formula; space group; system; theory; result
monoclinic Y4Nb2Sn3C3; C2/c, No. 15; Mössbauer hyperfine parameters of 119Sn; DFT-r2SCAN; mean isomer shift δ with respect to CaSnO3 or SnO2 2.10 mm/s
Sc4Pt2AgGa; R-3m; -; DFT-r2SCAN; "imaginary dielectric function ε2 (interband only) at 3 eV 8.1; imaginary dielectric function ε2 (interband only) at 5 eV 11"
monoclinic PbHf(AsO4)2; C2/m, No. 12; -; DFT-r2SCAN; "n(As 4s) per atom summed over filled states 0.5; occupied As 4s band centre relative to the VBM -8.43 eV; n(As 4p) per atom summed over filled states 1.2; occupied As 4p band centre relative to the VBM -4.70 eV; n(O 2p) per atom summed over filled states 5.0; occupied O 2p band centre relative to the VBM -2.42 eV"
monoclinic C6H16MgO8; P2_1/c, No. 14; -; r2SCAN+rVV10; "Bader partial charge averaged over Mg sites 1.78 e; Bader partial charge averaged over H sites 0.33 e; Bader partial charge averaged over C sites 0.57 e; Bader partial charge averaged over O sites -1.31 e"
orthorhombic Ag3CrF8; C222, No. 21; -; r2SCAN+U; density of states at the Fermi energy 0.11 per eV per atom
rhombohedral Ni7(TeO3)6Cl2; R-3, No. 148; -; r2SCAN+U; "Vzz(Te) -46.8 ×10²¹ V/m²; η of the EFG at Te 0.45; Vzz(Cl) 1.18 ×10²¹ V/m²; η of the EFG at Cl 0.00; modulus of the chlorine nuclear quadrupole coupling e²Qq/h 2.33 MHz; highest ν_NQR(Cl) 1.17 MHz"
tetragonal Pd2MnAl; P4/mmm, No. 123; -; DFT-r2SCAN; "unscreened Drude plasma energy 5.79 eV; smallest principal Drude plasma energy ħω_p 3.93 eV; localised surface plasmon Q factor (−ε1/ε2) for 633 nm light 0.11; solar absorptivity of the opaque material 37 %; T_lum (film thickness 10 nm) 32 %; hyperbolic bandwidth 0.00 eV"
trigonal Li3HoSb2; P-3m1, No. 164; -; DFT-r2SCAN; "wavelength of the dip in reflectivity 470 nm; reflectance at the local minimum of the reflection spectrum 37 %"